DFT results

Within LAK on r2SCAN geometries, an O atom (bonded to 1 In, 2 Ga and 1 Zn; to 2 Ga and 1 Zn without the defect; 3.84 Å from the defect) at an O vacancy (charge +2; the missing O was bonded to 2 In and 1 Zn; nearest metals In at 2.1 Å, In at 2.4 Å, Zn at 2.7 Å, Ga at 3.1 Å and Zn at 3.4 Å) in amorphous oxide with a metal composition of In:Ga:Zn = 2:1:2 (remark: such values missed their lab check; a learned potential made the glass) is found to have a C_Q (e²qQ/h) of ¹⁷O of 2.39 MHz. Within LAK on r2SCAN geometries, an O atom (bonded to 1 In and 2 Ga; 2.60 Å from the defect) at interstitial H (charge -1; as a hydroxyl; nearest metals Zn at 2.3 Å, In at 2.5 Å, Ga at 2.6 Å, In at 2.8 Å and In at 3.4 Å) in amorphous oxide with a metal composition of In:Ga:Zn = 3:2:1 (remark: such values missed their lab check; a learned potential made the glass; it may ionize in a larger cell; metals trap two of the electrons, and in HSE06 such forms are almost never as stable as charge +1) is found to have a C_Q (e²qQ/h) of ¹⁷O of 2.88 MHz. An O atom (bonded to 2 In and 1 Zn; to 2 In and 2 Zn without the defect; 2.84 Å from the defect) at interstitial H (charge -1; as H on metal; nearest metals Zn at 1.7 Å, Zn at 1.8 Å, Zn at 2.7 Å, Zn at 3.1 Å and Zn at 3.2 Å) in amorphous oxide with a metal composition of In:Ga:Zn = 5:1:6 was studied in LAK on r2SCAN geometries (remark: such values missed their lab check; a learned potential made the glass; usually not the lowest form at this charge; the sign means little, as η is near 1), where its C_Q (e²qQ/h) of ¹⁷O equals 3.39 MHz. An O atom (bonded to 1 In, 1 Ga and 2 Zn at 1.88 to 2.25 Å) in amorphous oxide with a metal composition of In:Ga:Zn = 1:3:6 (defect-free, quenched sample 3) was studied in LAK on r2SCAN geometries (remark: such values missed their lab check; a learned potential made the glass), where its C_Q (e²qQ/h) of ¹⁷O equals -2.80 MHz. Within r2SCAN meta-GGA, an O atom (bonded to 1 In, 1 Ga and 1 Zn; 2.87 Å from the defect) at an O vacancy (charge 0; the missing O was bonded to 2 In, 1 Ga and 1 Zn; nearest metals Ga at 1.4 Å, In at 2.0 Å, Zn at 2.5 Å, In at 2.7 Å and Zn at 3.2 Å) in amorphous form of InGaZnO4 (remark: such values missed their lab check; a learned potential made the glass) is found to have a C_Q (e²qQ/h) of ¹⁷O of 5.09 MHz and an EFG tensor asymmetry of 0.26. Within r2SCAN meta-GGA, an O atom (bonded to 2 In, 1 Ga and 1 Zn; 3.68 Å from the defect) at an O vacancy holding one H (charge -1; as H on metal; the missing O was bonded to 3 In and 1 Ga; nearest metals In at 1.6 Å, In at 1.7 Å, In at 2.5 Å, In at 3.3 Å and In at 3.4 Å) in amorphous oxide with a metal composition of In:Ga:Zn = 4:1:1 (remark: such values missed their lab check; a learned potential made the glass; it may ionize in a larger cell; metals trap two of the electrons, and in HSE06 such forms are almost never as stable as charge +1) is found to have a C_Q (e²qQ/h) of ¹⁷O of 4.55 MHz and an EFG tensor asymmetry of 0.78. An O atom (bonded to 1 In and 3 Zn; 3.82 Å from the defect) at interstitial H (charge +1; as a hydroxyl; nearest metals Zn at 2.5 Å, Zn at 2.6 Å, In at 2.6 Å, In at 2.6 Å and Zn at 2.8 Å) in amorphous In-Zn mixed oxide with a molar In-to-Zn ratio of 1:2 was studied in r2SCAN meta-GGA (remark: such values missed their lab check; a learned potential made the glass), where its C_Q (e²qQ/h) of ¹⁷O equals 2.01 MHz and its EFG tensor asymmetry equals 0.31. Within r2SCAN meta-GGA, an O atom (bonded to 2 In and 1 Ga; 2.83 Å from the defect) at an O vacancy (charge +2; the missing O was bonded to 1 Ga and 2 Zn; nearest metals Zn at 2.4 Å, Zn at 2.5 Å, Ga at 2.7 Å, In at 2.9 Å and Ga at 3.4 Å) in amorphous oxide with a metal composition of In:Ga:Zn = 5:1:3 (remark: such values missed their lab check; a learned potential made the glass) is found to have a C_Q (e²qQ/h) of ¹⁷O of 5.44 MHz and an EFG tensor asymmetry of 0.47.